r2SCAN run on wurtzite InN (P63mc), As on N's site, neutral finished: off-center displacement of As = 0.04 Å